1. individual Si atom on the (110) surface of Cu: r2SCAN+rVV10 closest Cu separation at the diffusion saddle point (lowest-barrier hop) 2.22 Å, Δz from the clean surface's topmost atom, at the saddle point of the hop with the lowest activation energy 0.98 Å, atoms-in-molecules (AIM) charge at the saddle point of the minimum-barrier hop 0.22 e, absolute Hirshfeld spin moment of the adatom at the saddle point of the easiest hop 0.00 Bohr magnetons